Formula & Space group & System & Functional & Result \\
\hline
Ga₂Al₂PAs₃ & P3m1, No. 156 & uniaxially strained by +2% along [0001], zero transverse strain & PBEsol+D3(BJ) & reciprocal of the direction-averaged inverse hole effective mass 0.187 m_0; E(ε) − E(0) 4.269 meV atom⁻¹; uniaxial stress σ (positive in tension) 3.138 GPa \\
Ga₃AlPAs₃ & P3m1, No. 156 & (101̄0) biaxial strain, ε = +2% & HSE06 & calculated energy gap 1.52 eV \\
LaCmBr₃Cl₃ & P6̄, No. 174 & [112̄0] axis strained uniaxially by +1.5% & r²SCAN50 & largest local spin magnetic moment μ_spin 6.655 μB \\
Zr₆MnAu & Fmmm, No. 69 & - & PBEsol & electronic DOS in a window of about ±0.4 eV centered on the Fermi energy 1.099 states/eV per atom \\